Calculated properties

With HSE06 hybrid DFT, we obtain for the (11-20) surface of Ir2CoPt (space group R3m) (8.1 Å film) (remark: doubtful: it includes the strain energy of another functional's geometry) a surface energy per unit area of 2.60 J/m^2. Calculations on the (001) surface of ZrNiSi (space group I4/mmm) (12.9 Å film) with PET-OMat-S (machine-learned potential) yield a surface energy per unit area of 1.51 J/m^2. Calculations on the (010) face of In$_2$MoO$_8$Sn (space group #65) (10.4 Å film) with WC yield a surface energy per unit area of 0.35 J/m^2. Calculations on the (110) face of CuMgPd$_2$ (space group #225) (8.6 Å film) with MACE-MPA-0 (machine-learned potential) yield a surface energy per unit area of 1.18 J/m^2. Calculations on the (100) face of Ir$_8$Rh (space group #139) (4.1 Å film) with r2SCAN meta-GGA yield a surface energy per unit area of 3.14 J/m^2. Calculations on the (10-10) face of Ni$_3$V (space group #194) (8.5 Å film) with MEAM (force field) yield a surface energy per unit area of 1.94 J/m^2. With MACE-MPA-0 (machine-learned potential), we obtain for the (100) face of perovskite GdO$_3$Ti (8.4 Å film) a surface energy per unit area of 1.07 J/m^2. With DFT (PBEsol), we obtain for the (111) face of H$_2$Ta (space group #225) (15.6 Å film) a surface energy per unit area of 1.27 J/m^2. With MACE-MPA-0 (machine-learned potential), we obtain for the (101) face of Ge$_2$LaNi$_4$ (space group #140) (5.2 Å film) a surface energy per unit area of 1.20 J/m^2. Calculations on the (101) face of Ba$_4$PSn (space group #123) (18.2 Å film) with HISS+SOC (remark: doubtful: it includes the strain energy of another functional's geometry) yield a surface energy per unit area of 0.34 J/m^2. With revTPSS, we obtain for the (110) surface of Cs2HfCl4Br2 (space group C2/m) (12.7 Å film) (remark: doubtful: it includes the strain energy of another functional's geometry) a surface energy per unit area of 0.08 J/m^2. With HSE06 hybrid DFT, we obtain for the (010) face of As$_4$Ga$_4$InSb (space group #8) (8.2 Å film) a surface energy per unit area of 0.57 J/m^2. Calculations on the (10-11) face of Ca$_4$Pt$_3$ (space group #166) (4.1 Å film) with HSE06 hybrid DFT (remark: doubtful: it includes the strain energy of another functional's geometry) yield a surface energy per unit area of 0.72 J/m^2. With r²SCAN+SOC, we obtain for the (100) face of Cu$_2$GeSTe$_2$ (space group #44) (8.3 Å film) (remark: doubtful: it includes the strain energy of another functional's geometry) a surface energy per unit area of 0.33 J/m^2. Calculations on the (11-20) face of AgPt$_2$ (space group #164) (12.4 Å film) with EAM (force field) yield a surface energy per unit area of 2.01 J/m^2. Calculations on the (010) face of Ca$_3$Cu$_2$O$_5$ (space group #71) (3.8 Å film) with r2SCAN meta-GGA yield a surface energy per unit area of 1.31 J/m^2. Calculations on the (11-20) face of Se$_2$Y$_3$ (space group #166) (7.8 Å film) with optPBE-vdW (remark: doubtful: it includes the strain energy of another functional's geometry) yield a surface energy per unit area of 1.04 J/m^2. With HSE06 hybrid DFT, we obtain for the (001) surface of UCrO4 (space group P21/c) (10.7 Å film) (remark: doubtful: it includes the strain energy of another functional's geometry) a surface energy per unit area of 1.01 J/m^2. With DFT-LDA, we obtain for the (010) surface of Tl2Cu2ZrS4 (space group C2/m) (3.7 Å film) (remark: doubtful: it includes the strain energy of another functional's geometry) a surface energy per unit area of 0.47 J/m^2. With DFT-LDA, we obtain for the (10-11) face of AuIn$_4$Ni$_2$ (space group #166) (10.7 Å film) (remark: doubtful: it includes the strain energy of another functional's geometry) a surface energy per unit area of 1.09 J/m^2. Calculations on the (010) face of BeCd$_2$MgTe$_4$ (space group #8) (8.8 Å film) with MS1 (remark: doubtful: it includes the strain energy of another functional's geometry) yield a surface energy per unit area of 0.23 J/m^2. Calculations on the (110) face of MnPd$_4$ (space group #87) (8.6 Å film) with HSE06 hybrid DFT (remark: not the ground state; doubtful: it includes the strain energy of another functional's geometry) yield a surface energy per unit area of 1.66 J/m^2. Calculations on the (010) surface of SrPt2As2 (space group P21/c) (8.9 Å film) with r2SCAN meta-GGA (remark: doubtful: the cells may differ in a second way, such as a distortion that only some of them made, so their differences needn't come from the stated change) yield a surface energy per unit area of 0.67 J/m^2. Calculations on the (11-20) face of HfNbTa (space group #156) (7.0 Å film) with r²SCAN+SOC (remark: doubtful: it includes the strain energy of another functional's geometry) yield a surface energy per unit area of 2.20 J/m^2.